First-principles data

Calculations on the band of the umbrella of CH3 bonded to Al (2 modes per cell) at the reacting site after the step O-SiMe3* + AlMe3 → O-AlMe2* + SiMe4 (earlier: SiMe3(NMe2) binds at O-H and loses NMe2 as HNMe2) on OH-terminated α-cristobalite SiO$_{2}$(101) with 4.9 single Si-OH groups per nm² (1.6 nm² cell) with r²SCAN+rVV10 (remark: not checked against measurements; the product may have lower forms) yield an out-of-plane IR intensity per cell of 16 km/mol.